Calculated properties

We ran r2SCAN+rVV10 on Ra2SrCl6 (I4/mmm) and found that its total (electronic + ionic) dielectric constant is 6.9.
When TlCN (R3m) is calculated with r2SCAN meta-GGA, the total (electronic + ionic) dielectric constant is 28.1.
We ran r2SCAN+rVV10 on Ba2ReO5CN (Pm) and found that its total (electronic + ionic) dielectric constant is 10.4.
We ran r2SCAN meta-GGA on NaH3SSe (Cc) and found that its total (electronic + ionic) dielectric constant is 5.4.
When Li2HfF6 (lithium hexafluorohafnate) (P-31m) is calculated with r2SCAN meta-GGA, the total (electronic + ionic) dielectric constant is 8.5.
We ran r2SCAN meta-GGA on Ag3SeO4Cl (P-43m) and found that its total (electronic + ionic) dielectric constant is 11.9.
When Mg3Al2Si6O18 (Cccm) is calculated with r2SCAN meta-GGA, the total (electronic + ionic) dielectric constant is 4.7.
When BeCN2 (I-4m2) is calculated with HSE06 hybrid DFT, the total (electronic + ionic) dielectric constant is 6.4.